Computed values

TM gives Nb3Au2 (I4/mmm) (-0.5% biaxial strain in the (001) plane) a computed bandgap of 0.00 eV.
r2SCAN meta-GGA gives Ti2GaN (P63/mmc) (+0.75% uniaxial strain along [0001]) an electronic DOS in a window of about ±0.2 eV centered on the Fermi energy of 0.400 states/eV per atom, an energy difference ΔE with respect to the unstrained lattice of 0.572 meV/atom and a uniaxial stress σ (positive in tension) of 1.891 GPa.
DFT (PBEsol) predicts that Al$_2$Ga$_2$Yb (I4/mmm) has an incompressibility of 68 GPa.
SevenNet-l3i5 (machine-learned potential) gives Rh$_2$Ni$_2$WNb (Imm2) an enthalpy of formation of -0.14 eV/atom.
vdW-DF-C09 predicts that Pd$_4$Au (I4/mmm) has an electronic DOS in a window of about ±0.2 eV centered on the Fermi energy of 1.697 states/eV per atom.
DFT (PBEsol) gives GaFeU (P$\bar{6}$2m) (+2.4% [0001] uniaxial strain, lateral dimensions fixed) an electronic DOS in a window of about ±0.2 eV centered on the Fermi energy of 1.732 states/eV per atom, a spin polarisation in the vicinity of the Fermi level of 35.30 %, a largest atomic spin magnetic moment of 0.924 μB, an energy difference ΔE with respect to the unstrained lattice of 6.738 meV/atom and a uniaxial stress σ (positive in tension) of 5.301 GPa.
HSE12s gives PdTa$_2$Sb$_3$ (P$\bar{4}$m2) (at the lattice parameters of Hf$_2$PdSb$_3$) a computed bandgap of 0.00 eV.
GFN1-xTB (tight binding) predicts that InP (indium phosphide) (P6$_3$/mmc) has a C$_{44}$ of 72.49 GPa, a Poisson's ratio from the Hill-averaged bulk and shear moduli of 0.294, a longitudinal wave velocity of the polycrystalline aggregate of 5.051 km/s, a transverse elastic wave velocity in the polycrystal of 2.728 km/s and an elastic Debye temperature θ$_D$ of 330.8 K. Experimentally, InP (F-43m) has a longitudinal speed of sound of 5.13 km/s and a transverse speed of sound of 3.1 km/s. Experimentally, InP (zincblende, F-43m) has a Poisson's ratio of 0.37 (single crystal, 300 K, stress and strain within (111) plane, derived from measured elastic constants, ultrasound velocity) and a Debye temperature of 321 K (300 K).
TPSS predicts that AlNbO$_4$ (aluminum niobate) (P2/c) (remark: doubtful: it includes the strain energy of another functional's geometry) has an enthalpy of formation of -2.87 eV/atom.
r2SCAN+D3(BJ) gives Bi$_2$Se (P$\bar{3}$m1) (shear strain of +2.25% between the [11$\bar{2}$0] and [1$\bar{1}$00] directions) (remark: doubtful: the k-mesh, or the interpolation on it, may be too coarse) a nearest-neighbor distance averaged over all atoms of 2.963 Å, a minimum first-shell distance around Se of 2.887 Å and a largest Se–ligand distance in the first coordination shell of 3.099 Å.
OFR2 gives CuAuPt$_4$Co$_2$ (P4mm) a net magnetization of 0.61 μ_B/atom.
TASK predicts that ordered Hg$_{0.25}$Cd$_{0.75}$S$_{0.75}$Te$_{0.25}$ (P3m1) has an electron effective mass of 0.15 m0.